First-principles data

- N-decorated O vacancy near the interface of amorphous Al₂O₃ on amorphous InGaZn₄O₇, 5.2 Å deep in a-Al₂O₃, measured from interface 1: TASK (remark: one site in one model; a metastable level in HSE06; the same calculation in HSE06 missed its lab check) E(+1/0) − E_V, with E_V of amorphous InGaZn₄O₇ 0.95 eV, E(0/-1) − E_V, with E_V of amorphous InGaZn₄O₇ 1.20 eV
- interstitial oxygen near the interface between amorphous HfO₂ and the underlying amorphous InGaZn₄O₇, 3.1 Å into the amorphous InGaZn4O7 from interface 1, bonded to 1 Ga + 1 In + 2 Zn at charge 0, bonded to 1 Ga + 1 In + 2 Zn at charge -2: r2SCAN meta-GGA (remark: one site in one model; a metastable level in HSE06; the glass itself may hold the carrier; includes a wider rearrangement of the stack; the same calculation in HSE06 missed its lab check) E(0/-1) − E_V, with E_V of amorphous InGaZn₄O₇ 1.00 eV, E(-1/-2) − E_V, with E_V of amorphous InGaZn₄O₇ 0.89 eV